Calculated properties

With DFT-LDA, we obtain for 1T-PtSe2 (P-3m1) (-3% biaxial strain in the (0001) plane, other dimensions held) a DOS near EF (about ±0.2 eV) of 0.264 states/eV per atom and an average vF of 5.049 10⁵ m/s. Calculations on orthorhombic bismuth orthovanadate (No. 65) with GGA-PBEsol (remark: doubtful) yield a DOS near EF (about ±0.2 eV) of 0.097 states/eV per atom. Calculations on hexagonal tantalum arsenide (No. 187) with GGA-PBEsol yield a DOS near EF (about ±0.2 eV) of 0.151 states/eV per atom and an average vF of 3.844 10⁵ m/s. Calculations on cubic AgCuNiSn (No. 216) ((001) in-plane biaxial strain of +1.5%) with PW91 yield a DOS near EF (about ±0.2 eV) of 0.416 states/eV per atom, an average vF of 8.065 10⁵ m/s, a strain energy per atom of 0.819 meV atom⁻¹ and a mean in-plane stress (negative in compression) of 0.622 GPa.